Computed values

crystal & symmetry & case & functional & remark & result \\
\hline
orthorhombic LaInOTe2 & Aem2 & - & r2SCAN & - & mean electron effective mass 0.70 electron masses \\
SrCoSi & P4/nmm & - & MACE-MPA-0 (machine-learned potential) & - & bulk modulus 43 GPa \\
tetragonal Fr2MoOI5 & I4mm & -4.5% uniaxial strain along [110] & r2SCAN & not the ground state & largest spin moment on one atom 0.461 μB; energy relative to the unstrained cell 2.490 meV/atom; uniaxial stress, positive in tension -0.375 GPa \\
monoclinic In2Ga4AsP3Sb2 & C2 & on the lattice of In2Al4AsP3Sb2 & r2SCAN & without LO-TO splitting & highest zone-center phonon frequency 330 cm⁻¹ \\
orthorhombic CdPb4S2Se3 & Imm2 & on the lattice of CdHg4S2Se3 & PET-MAD-S 1.6 (machine-learned potential) & without LO-TO splitting & highest zone-center phonon frequency 287 cm⁻¹ \\
orthorhombic magnesium zinc oxide MgZn2O3 & Cmc21 & - & r2SCAN & without LO-TO splitting & highest zone-center phonon frequency 550 cm⁻¹ \\
GeSi10C & P3m1 & +1.5% biaxial strain in the (11-20) plane, other dimensions held & GFN1-xTB (tight binding) & without LO-TO splitting & highest zone-center phonon frequency 634 cm⁻¹ \\
rhombohedral magnesium aluminum titanium oxide MgAl2TiO6 & R3 & -2.4% uniaxial strain along [0001] & HSE06 & - & lowest optical phonon at the zone centre (negative if imaginary) 258.9 cm⁻¹ \\
Hf2PbC MAX phase & - & -1.5% biaxial strain in the (0001) plane & r2SCAN & - & strain normal to the (0001) plane 1.041 % \\
tetragonal Pb2GeS2Se & I4/mmm & - & r2SCAN & - & density 6.909 g/cm³; mean distance to the nearest neighbour 2.819 Å; lattice constant a 4.139 Å; lattice constant c 17.68 Å; mean distance from the Ge site to its 6 nearest neighbours 2.852 Å \\
rhombohedral Cu-Sn compound Cu5Sn & R32 & - & PET-OMat-S (machine-learned potential) & - & volume 13.6 Å³ per atom \\
HfFeGa5 & P4/mmm & -2.4% uniaxial strain along [100] & HSE06 & - & volume 15.6 Å³ per atom \\